Relaxed structures from a DFT study of the In vacancy at the In core of the Lomer edge dislocation in InP (F-43m)

They can include metastable forms and reference structures, such as a clean host or a free molecule. Learned potentials proposed many of the starting structures, and made any amorphous part.

The defect in the dipole's cell (In279P280, net moment 0.5 μB), relaxed in r2SCAN:
559
Lattice="20.6708 -20.9767 -2.0937 20.6722 20.9767 2.0832 0 0 16.707" pbc="T T T"
P 11.123 -5.487 -0.246
P 7.044 -5.224 -0.173
In 8.959 -6.823 -0.081
In 12.28 -1.41 -0.128
In 20.7 -18.762 -0.005
P 22.859 -17.258 -0.003
P 18.732 -17.201 -0.004
In 21.276 -12.779 -0.002
In 25.406 -12.815 -0.003
In 17.221 -12.658 0.003
In 13.137 -12.454 -0.001
P 27.558 -11.358 -0.006
P 23.359 -11.269 -0.003
P 19.293 -11.21 0
P 11.027 -11.1 0
P 15.242 -11.109 0.01
In 13.168 -6.947 -0.043
In 17.259 -6.874 0.011
In 21.224 -6.743 -0.007
In 25.37 -6.735 -0.007
In 29.592 -6.657 -0.007
In 33.807 -6.658 -0.007
P 15.18 -5.482 0.032
P 19.146 -5.223 -0.007
P 23.246 -5.218 -0.007
P 27.422 -5.173 -0.007
P 35.978 -5.178 -0.009
P 31.698 -5.069 -0.007
In 16.258 -0.853 0.001
In 1.552 -0.764 -0.001
In 5.67 -0.827 -0.005
In 20.45 -0.76 -0.005
In 24.675 -0.727 -0.006
In 38.693 -0.733 -0.011
In 28.953 -0.644 -0.008
In 34.423 -0.648 -0.009
P 8.958 -8.232 2.023
In 10.998 -4.132 1.986
P 9.056 -2.576 1.963
P 12.943 -2.586 2.039
In 25.646 14.272 2.014
P 20.225 -20.205 2.084
In 23.127 -15.789 2.085
In 19.009 -15.741 2.088
P 25.297 -14.338 2.078
P 21.118 -14.249 2.087
P 17.118 -14.082 2.093
In 19.316 -9.77 2.092
In 23.377 -9.765 2.085
In 27.556 -9.806 2.082
In 11.014 -9.672 2.068
In 15.214 -9.682 2.081
P 13.112 -8.299 2.074
P 17.288 -8.272 2.103
P 25.459 -8.258 2.082
P 21.323 -8.223 2.083
P 29.624 -8.216 2.081
In 7.056 -4.032 2.055
In 14.976 -4.012 2.078
In 18.898 -3.762 2.084
In 23.016 -3.733 2.083
In 27.265 -3.657 2.082
In 36.119 -3.661 2.079
In 31.693 -3.513 2.08
P 5.254 -2.284 2.081
P 16.778 -2.277 2.083
P 20.874 -2.212 2.083
P 25.042 -2.198 2.083
P 38.337 -2.205 2.078
P 29.36 -2.108 2.081
P 34.022 -2.111 2.08
In 8.526 1.945 2.062
In 13.49 1.944 2.056
In 4.209 2.183 2.093
In 17.819 2.176 2.079
In 22.008 2.222 2.083
In 26.092 2.261 2.083
In 37.289 2.255 2.079
In 29.913 2.762 2.083
In 33.467 2.757 2.079
P 11.011 3.183 2.077
P 6.484 3.568 2.069
P 15.542 3.556 2.062
P 19.842 3.714 2.08
P 23.977 3.784 2.082
P 27.806 4.079 2.083
P 35.575 4.074 2.08
P 31.692 4.476 2.082
In 8.948 8.003 2.089
In 13.101 8.002 2.086
In 17.318 8.162 2.083
In 21.464 8.222 2.081
In 25.517 8.344 2.084
In 29.586 8.526 2.082
P 11.025 9.597 2.086
P 15.164 9.618 2.085
P 19.367 9.712 2.081
P 23.449 9.799 2.076
P 27.498 9.892 2.085
In 17.37 14.244 2.084
In 21.546 14.25 2.08
P 19.499 15.754 2.081
P 23.627 15.77 2.074
P 11.015 -5.507 4.119
In 9.641 -1.253 4.126
In 23.469 11.278 4.144
In 27.532 11.346 4.14
P 25.496 12.809 4.106
In 20.7 -18.762 4.173
P 22.863 -17.266 4.17
P 18.731 -17.202 4.175
In 21.27 -12.776 4.175
In 25.41 -12.828 4.17
In 17.199 -12.637 4.173
In 13.122 -12.434 4.17
P 27.558 -11.363 4.169
P 23.361 -11.275 4.171
P 19.286 -11.207 4.181
P 11.017 -11.066 4.164
P 15.221 -11.08 4.173
In 8.949 -6.9 4.164
In 13.086 -6.897 4.167
In 17.192 -6.823 4.171
In 21.209 -6.741 4.17
In 25.364 -6.735 4.17
In 29.588 -6.658 4.169
In 33.799 -6.66 4.168
P 6.933 -5.418 4.162
P 15.107 -5.423 4.169
P 19.129 -5.225 4.172
P 23.239 -5.222 4.17
P 27.418 -5.175 4.169
P 35.966 -5.179 4.167
P 31.693 -5.069 4.168
In 12.378 -1.251 4.162
In 5.706 -0.86 4.17
In 1.557 -0.766 4.177
In 16.32 -0.845 4.176
In 20.48 -0.758 4.173
In 24.688 -0.726 4.172
In 38.694 -0.733 4.166
In 28.958 -0.644 4.17
In 34.423 -0.647 4.169
P 7.93 0.587 4.164
P 14.091 0.59 4.166
P 3.748 0.733 4.175
P 18.287 0.739 4.172
P 22.484 0.78 4.173
P 26.692 0.845 4.172
P 36.689 0.839 4.168
P 30.572 1.383 4.172
P 32.806 1.38 4.169
In 11.019 4.784 4.173
In 6.67 5.069 4.166
In 15.372 5.066 4.159
In 19.592 5.195 4.169
In 23.712 5.25 4.172
In 27.695 5.513 4.172
In 35.69 5.505 4.17
In 31.693 5.826 4.171
P 8.924 6.425 4.172
P 13.119 6.422 4.17
P 17.418 6.637 4.165
P 21.602 6.74 4.167
P 25.602 6.913 4.173
P 29.59 7.142 4.174
P 33.798 7.139 4.173
In 11.027 11.162 4.176
In 15.173 11.17 4.174
In 19.361 11.217 4.171
P 17.271 12.717 4.171
P 13.101 12.758 4.174
P 21.416 12.764 4.165
In 19.695 17.239 4.172
In 23.813 17.221 4.173
P 21.828 18.759 4.171
In 25.526 8.369 6.249
P 23.452 9.815 6.237
P 27.503 9.933 6.234
In 25.527 14.157 6.246
P 20.226 -20.208 6.259
In 23.126 -15.79 6.256
In 18.999 -15.734 6.26
P 21.115 -14.253 6.258
P 25.295 -14.339 6.262
P 17.108 -14.071 6.261
In 23.371 -9.765 6.256
In 27.552 -9.806 6.256
In 11.019 -9.677 6.262
In 15.208 -9.675 6.261
In 19.295 -9.747 6.26
P 8.93 -8.293 6.262
P 13.11 -8.294 6.263
P 25.454 -8.258 6.257
P 17.266 -8.242 6.262
P 21.317 -8.221 6.258
P 29.62 -8.217 6.256
In 11.009 -4.13 6.264
In 7.053 -4.008 6.259
In 14.985 -4.013 6.263
In 18.905 -3.76 6.261
In 23.021 -3.735 6.259
In 27.267 -3.659 6.258
In 36.116 -3.663 6.255
In 31.692 -3.514 6.257
P 9.067 -2.575 6.266
P 12.963 -2.589 6.265
P 5.24 -2.283 6.263
P 16.791 -2.279 6.262
P 20.883 -2.214 6.26
P 25.046 -2.201 6.26
P 38.335 -2.206 6.254
P 29.362 -2.109 6.257
P 34.02 -2.112 6.256
In 8.514 1.974 6.264
In 13.528 1.986 6.263
In 4.212 2.171 6.264
In 17.836 2.184 6.262
In 22.017 2.228 6.263
In 26.096 2.265 6.261
In 37.287 2.256 6.257
In 29.913 2.764 6.261
In 33.466 2.759 6.258
P 11.02 3.184 6.263
P 6.472 3.581 6.264
P 15.574 3.587 6.262
P 19.856 3.726 6.263
P 23.984 3.792 6.264
P 27.808 4.085 6.263
P 35.573 4.075 6.26
P 31.691 4.478 6.262
In 8.948 7.994 6.263
In 13.101 7.992 6.262
In 17.313 8.149 6.26
In 21.469 8.229 6.25
In 29.582 8.548 6.252
P 11.025 9.59 6.262
P 15.163 9.612 6.261
P 19.362 9.705 6.257
In 17.352 14.238 6.26
In 21.507 14.237 6.259
P 19.473 15.751 6.26
P 23.583 15.75 6.256
In 20.7 -18.763 8.345
P 22.859 -17.26 8.343
P 18.73 -17.203 8.345
In 21.268 -12.777 8.342
In 25.401 -12.814 8.342
In 17.198 -12.636 8.348
P 27.555 -11.357 8.344
P 23.352 -11.267 8.345
P 19.284 -11.207 8.339
In 21.209 -6.742 8.348
In 25.364 -6.736 8.346
In 29.588 -6.659 8.345
In 33.798 -6.66 8.344
P 19.129 -5.225 8.349
P 23.239 -5.223 8.348
P 27.418 -5.175 8.346
P 35.966 -5.179 8.344
P 31.692 -5.07 8.345
In 16.319 -0.845 8.348
In 20.478 -0.759 8.348
In 24.687 -0.728 8.348
In 38.694 -0.735 8.343
In 28.957 -0.646 8.346
In 34.422 -0.649 8.345
P 22.483 0.778 8.349
P 26.692 0.844 8.347
P 36.688 0.836 8.344
P 30.571 1.38 8.347
P 32.805 1.376 8.344
In 23.72 5.269 8.348
In 27.695 5.527 8.347
In 35.679 5.516 8.344
In 31.685 5.838 8.346
P 21.609 6.757 8.349
P 25.609 6.94 8.348
P 29.586 7.162 8.346
P 33.788 7.155 8.345
In 11.023 11.161 8.349
In 15.165 11.168 8.349
In 19.345 11.212 8.347
In 23.424 11.235 8.346
In 27.504 11.306 8.346
P 17.259 12.715 8.348
P 25.449 12.743 8.344
P 13.095 12.758 8.35
P 21.396 12.756 8.347
In 19.691 17.237 8.348
In 23.804 17.207 8.346
P 21.827 18.756 8.347
In 13.121 -12.434 8.353
P 11.016 -11.066 8.36
P 15.22 -11.079 8.35
In 8.949 -6.9 8.36
In 13.085 -6.897 8.358
In 17.191 -6.823 8.352
P 11.015 -5.507 8.409
P 6.932 -5.421 8.355
P 15.106 -5.423 8.358
In 9.64 -1.254 8.409
In 12.377 -1.253 8.37
In 5.706 -0.861 8.356
In 1.558 -0.768 8.352
P 7.93 0.586 8.362
P 14.09 0.59 8.36
P 3.748 0.732 8.353
P 18.286 0.738 8.351
In 11.019 4.785 8.353
In 6.669 5.068 8.362
In 15.374 5.068 8.365
In 19.6 5.205 8.353
P 8.924 6.425 8.354
P 13.12 6.423 8.354
P 17.421 6.64 8.357
P 20.22 -20.205 10.436
In 23.122 -15.787 10.431
In 19.006 -15.741 10.432
P 25.282 -14.321 10.431
P 21.113 -14.248 10.432
P 17.116 -14.082 10.428
In 19.315 -9.771 10.428
In 23.375 -9.764 10.434
In 27.554 -9.804 10.433
In 15.213 -9.681 10.443
P 17.287 -8.273 10.419
P 25.457 -8.257 10.435
P 21.321 -8.222 10.436
P 29.623 -8.215 10.434
In 14.972 -4.01 10.449
In 18.896 -3.763 10.437
In 23.015 -3.734 10.436
In 27.264 -3.658 10.435
In 36.118 -3.663 10.432
In 31.692 -3.514 10.434
P 5.255 -2.285 10.446
P 16.776 -2.278 10.44
P 20.872 -2.214 10.438
P 25.041 -2.2 10.436
P 38.337 -2.207 10.432
P 29.36 -2.109 10.434
P 34.021 -2.113 10.434
In 4.209 2.183 10.435
In 17.82 2.179 10.441
In 22.009 2.227 10.435
In 26.091 2.265 10.434
In 37.286 2.255 10.43
In 29.91 2.764 10.433
In 33.464 2.758 10.431
P 11.011 3.183 10.448
P 19.843 3.719 10.44
P 23.978 3.79 10.432
P 27.805 4.084 10.431
P 35.572 4.074 10.428
P 31.689 4.478 10.429
In 8.946 8.003 10.437
In 13.099 8.002 10.438
In 17.318 8.163 10.44
In 21.47 8.231 10.446
In 25.527 8.37 10.446
In 29.582 8.549 10.439
P 11.023 9.597 10.439
P 15.163 9.618 10.44
P 19.367 9.713 10.44
In 17.351 14.238 10.437
In 21.507 14.236 10.436
In 25.525 14.156 10.443
P 19.472 15.751 10.437
P 23.583 15.75 10.437
In 11.015 -9.672 10.456
P 13.111 -8.297 10.453
P 8.959 -8.233 10.501
In 10.995 -4.131 10.542
In 7.057 -4.035 10.46
P 12.94 -2.584 10.495
In 8.527 1.941 10.468
In 13.489 1.944 10.47
P 6.485 3.565 10.458
P 15.542 3.557 10.462
P 23.453 9.816 10.456
P 27.503 9.934 10.458
P 9.053 -2.576 10.57
In 20.694 -18.76 12.523
P 22.849 -17.253 12.523
P 18.727 -17.199 12.523
In 21.275 -12.779 12.523
In 25.405 -12.814 12.523
In 17.22 -12.658 12.517
In 13.137 -12.454 12.524
P 27.557 -11.356 12.523
P 23.358 -11.268 12.523
P 19.293 -11.21 12.521
P 11.026 -11.1 12.524
P 15.242 -11.109 12.513
In 17.257 -6.875 12.512
In 21.223 -6.743 12.527
In 25.369 -6.735 12.524
In 29.592 -6.657 12.523
In 33.806 -6.658 12.522
P 15.178 -5.482 12.494
P 19.144 -5.223 12.528
P 23.245 -5.219 12.525
P 27.421 -5.174 12.524
P 35.978 -5.178 12.521
P 31.697 -5.069 12.522
In 16.252 -0.853 12.521
In 1.551 -0.765 12.529
In 5.672 -0.823 12.53
In 20.449 -0.759 12.523
In 24.674 -0.726 12.523
In 38.692 -0.734 12.519
In 28.952 -0.644 12.522
In 34.422 -0.648 12.521
P 18.235 0.722 12.53
P 3.72 0.758 12.523
P 22.46 0.775 12.524
P 26.682 0.843 12.522
P 36.687 0.838 12.52
P 30.568 1.382 12.522
P 32.802 1.378 12.519
In 11.012 4.8 12.527
In 6.654 5.097 12.523
In 15.373 5.087 12.529
In 19.59 5.198 12.527
In 23.71 5.251 12.523
In 27.694 5.513 12.522
In 35.687 5.505 12.517
In 31.691 5.826 12.519
P 8.917 6.437 12.527
P 13.115 6.433 12.528
P 17.422 6.648 12.529
P 21.601 6.742 12.528
P 25.601 6.913 12.521
P 29.589 7.143 12.518
P 33.796 7.139 12.516
In 11.026 11.165 12.527
In 15.172 11.173 12.528
In 19.362 11.221 12.528
In 23.468 11.277 12.55
P 17.271 12.719 12.528
P 13.1 12.76 12.528
P 21.417 12.766 12.531
In 19.695 17.238 12.525
In 23.814 17.221 12.521
P 21.828 18.758 12.524
In 13.164 -6.945 12.57
In 8.959 -6.826 12.606
P 7.942 0.541 12.572
P 13.95 0.492 12.578
In 27.533 11.346 12.552
P 25.495 12.806 12.581
P 7.037 -5.235 12.683
In 12.252 -1.404 12.656
P 11.119 -5.484 12.778
In 9.462 -1.472 12.884
P 20.221 -20.204 14.612
In 23.123 -15.787 14.614
In 19.006 -15.74 14.614
P 25.283 -14.321 14.614
P 21.115 -14.248 14.614
P 17.118 -14.078 14.614
In 19.325 -9.773 14.614
In 23.383 -9.767 14.613
In 27.558 -9.805 14.612
In 11.028 -9.71 14.616
In 15.267 -9.739 14.615
P 13.16 -8.387 14.616
P 8.939 -8.33 14.617
P 17.299 -8.272 14.615
P 25.462 -8.257 14.613
P 21.33 -8.225 14.614
P 29.625 -8.215 14.611
P 10.998 -4.231 14.622
In 15.03 -4.159 14.616
In 18.857 -3.762 14.614
In 22.997 -3.732 14.612
In 27.258 -3.656 14.612
In 36.131 -3.661 14.61
In 7.578 -3.497 14.597
In 31.694 -3.513 14.611
P 12.812 -3.002 14.616
P 5.345 -2.265 14.615
P 16.695 -2.293 14.614
P 20.839 -2.216 14.613
P 25.027 -2.2 14.612
P 38.357 -2.209 14.608
P 29.356 -2.109 14.61
P 34.028 -2.114 14.61
In 8.468 2.012 14.613
In 13.481 2.001 14.614
In 4.195 2.186 14.617
In 17.81 2.181 14.614
In 22.003 2.223 14.613
In 26.089 2.262 14.611
In 37.285 2.255 14.608
In 29.911 2.761 14.612
In 33.464 2.757 14.608
P 10.992 3.206 14.616
P 6.442 3.614 14.616
P 15.546 3.578 14.615
P 19.837 3.715 14.614
P 23.974 3.783 14.611
P 27.804 4.078 14.61
P 35.572 4.074 14.607
P 31.69 4.475 14.609
In 8.947 8.006 14.616
In 13.099 8.005 14.616
In 17.317 8.165 14.616
In 21.463 8.224 14.614
In 25.516 8.345 14.611
In 29.586 8.526 14.61
P 11.024 9.6 14.616
P 15.163 9.62 14.616
P 19.367 9.714 14.616
P 23.449 9.8 14.618
P 27.497 9.893 14.608
In 17.369 14.244 14.616
In 21.545 14.251 14.617
P 19.498 15.754 14.617
P 23.625 15.77 14.62
In 25.639 14.266 14.674
In 9.493 -1.431 16.389
P 7.935 0.549 16.66
P 13.96 0.497 16.653
P 18.238 0.722 16.697
P 3.721 0.758 16.711
P 22.461 0.773 16.7
P 26.683 0.842 16.7
P 36.688 0.838 16.697
P 30.57 1.381 16.7
P 32.804 1.378 16.697
In 11.012 4.8 16.704
In 6.656 5.097 16.71
In 15.373 5.086 16.701
In 19.59 5.197 16.701
In 23.711 5.25 16.7
In 27.694 5.51 16.7
In 35.692 5.505 16.697
In 31.695 5.825 16.699
P 8.918 6.437 16.706
P 13.116 6.433 16.704
P 17.422 6.647 16.702
P 21.602 6.74 16.7
P 25.602 6.911 16.7
P 29.59 7.138 16.699
P 33.8 7.138 16.698
In 11.028 11.165 16.705
In 15.173 11.174 16.705
In 19.36 11.222 16.703
In 23.449 11.259 16.701
In 27.507 11.285 16.7
P 17.271 12.721 16.703
P 13.102 12.761 16.705
P 21.415 12.767 16.702
P 25.485 12.764 16.7
In 19.729 17.246 16.702
In 23.9 17.235 16.701
P 21.882 18.752 16.701
